First-principles data

NaSc(HPO4)2(010) surface in Cc, HO termination above 2 O, O, H, a half layer of P, PO, O and HO
functional: DFT-r2SCAN
displacement of surface hydrogen atoms away from the middle of the slab: 0.69 angstrom
displacement of surface oxygen atoms away from the middle of the slab: 0.19 angstrom

Cu3AsO4(110) surface in P-43m, O termination above 2 Cu and, on the other side, CuAsO2 termination above O
functional: DFT-r2SCAN
mean surface stress (fxx + fyy)/2 (tension positive): 1.8 N/m

AgC2S2O6F6 in P-1, (010) surface, ending in O over F, from the bulk band edges
functional: r2SCAN+rVV10
conduction band minimum below the vacuum level: 7.40 eV

Ca2Al2Hf2O9 in Pbcn, Hf on Al's site
functional: DFT-HSE06
trap level Et − Ev (+/0): 5.86 eV
trap depth Ec − Et (+/0): 0.99 eV
trap level Et − Ev (0/-): 5.88 eV
trap depth Ec − Et (0/-): 0.97 eV
trap level Et − Ev (-/2-): 6.19 eV
trap depth Ec − Et (-/2-): 0.65 eV

Sr2V2O7 in C2/m, Sr vacancy, in the growth that favours it most
functional: r2SCAN with HSE06 band edges
ΔHf (EF = E_VBM + Eg/2): 2.24 eV

strontium stannate (SrSnO3) in Imma, N atom occupying an O lattice site, site 8g at 0.25 0.04 0.25
functional: r2SCAN with HSE06 band edges
remark: The perfect crystal gains by a distortion that a defect or a carrier set off in another calculation, so it is probably unstable at 0 K, and these numbers are for the undistorted form
trap level Et − Ev (+/0): 1.38 eV
trap depth Ec − Et (+/0): 2.09 eV
trap level Et − Ev (0/-): 2.33 eV
trap depth Ec − Et (0/-): 1.14 eV

ZrCrSi2 in Pbam, neutral Cr vacancy, site 8i at 0.08 0.75 0.25, Cr-rich
functional: DFT-r2SCAN
E_form: 1.73 eV

MgVO2(10-110) surface in R-3m, O termination above MgV
functional: r2SCAN+U
filled surface-state level above Ev: 0.17 eV
offset of the empty surface band minimum below the bulk CBM: 1.62 eV
azimuthally averaged tensile surface stress: 0.8 N/m

ScZrTi2As2(101) surface in I4mm, Ti termination above Zr
functional: DFT-r2SCAN
vacuum work function: 3.22 eV

yttrium tetraboride (YB4) in P4/mbm, dilute Ba atom occupying an Y lattice site
functional: DFT-r2SCAN
solution enthalpy at the solid solubility limit: 2.04 eV
volume change: 10.7 Å³ per solute atom

GeAs2Se4 in R-3m, (10-17) surface, ending in Se over GeAs2Se2
functional: r2SCAN+rVV10
calculated Eg,surf: 0.62 eV

alpha-quartz germania in P3121, defect pair of a Hf atom occupying a Ge lattice site and a Ge vacancy
functional: PBE0
remark: v_Ge can rearrange into a lower defect
pairing energy (positive = bound) for Hf_Ge⁰ + V_Ge⁰ → (Hf_Ge-V_Ge)⁰: 2.02 eV
pairing energy (positive = bound) for Hf_Ge⁰ + V_Ge⁻ → (Hf_Ge-V_Ge)⁻: 2.73 eV

Na5WO4N(110) surface in Cmc21, a half layer of Na termination above N, O, a half layer of Na and NaWO, from the bulk band edges
functional: DFT-r2SCAN
ionisation energy: 4.19 eV

BaBiSbO6 in P-31c, F atom occupying an O lattice site, in equilibrium with the phases into which the crystal would decompose
functional: r2SCAN with HSE06 band edges
remark: further charges may be stable
defect formation energy at the valence band maximum (q = +1): -1.05 eV
defect formation energy at the valence band maximum (q = -1): 4.42 eV

Rb2Na3ReO6 in C2/m, Co atom occupying a Re lattice site
functional: r2SCAN with HSE06 band edges
remark: further charges may be stable
ZPL position for electron capture by a center of charge +1: 1.97 eV
E_rel (e⁻ capture at q = +1): 0.71 eV
avg. phonon energy (e⁻ capture at q = +1): 98 meV
classical CC-diagram barrier to nonradiative electron trapping by a defect of charge +1: 0.56 eV
peak photon energy emitted if electron capture by the +1 charge state is radiative: 1.26 eV
emission linewidth at 300 K for electron capture by the +1 charge state: 0.63 eV

ordered GeTe0.75Se0.25(010) surface in P2/c, 2 Te termination above 2 Ge
functional: r2SCAN+rVV10
displacement of surface tellurium atoms away from the middle of the slab: 0.10 angstrom

monoclinic zirconium dioxide in P21/c, defect pair of a N atom occupying an O lattice site and F at an interstitial site
functional: DFT-HSE06
remark: N_O–F_i(+3) can rearrange into a lower defect; the host may rearrange around N_O–F_i(+3); N_O–F_i(0) can rearrange into a lower defect; N_O–F_i can rearrange into a lower defect
trap level Et − Ev (3+/0): 1.95 eV
trap depth Ec − Et (3+/0): 3.26 eV

LiPrO2 in P21/c, F atom occupying an O lattice site, site 4e at 0.07 0.63 0.8, in the growth that favours it most
functional: r2SCAN with HSE06 band edges
remark: further charges may be stable
ΔHf (EF = E_VBM + Eg/2): -0.91 eV

Cd4Te3Se in P-43m, interstitial Te, in the growth that favours it most
functional: r2SCAN+rVV10 with HSE06 band edges
ΔHf (EF = E_VBM + Eg/2): 1.64 eV

Gd6MoO12 in R-3
functional: DFT-r2SCAN
V/N: 14.1 A^3/atom

copper ditelluride (CuTe2) in Pa-3, (110) surface, Te termination above CuTe and, on the other side, CuTe termination above Te
functional: DFT-r2SCAN
mean specific surface energy: 0.32 J m-2
mean surface stress (fxx + fyy)/2 (tension positive): 0.3 N/m

MgH2Se2O8(011) surface in P21/c, O (out of HO) termination above a half layer of O, Se, H, H (out of HO) and 2 O
functional: DFT-r2SCAN
specific surface energy: 0.26 J m-2

Ba4Sc3O10(103) surface in I4/mmm, O termination above ScO and O
functional: DFT-r2SCAN
vacuum work function: 5.22 eV

Co2TiSi in Fm-3m, neutral Si vacancy, Si-rich
functional: DFT-r2SCAN
remark: ends as Co on Si's site beside a vacancy of Co
E_form: 3.05 eV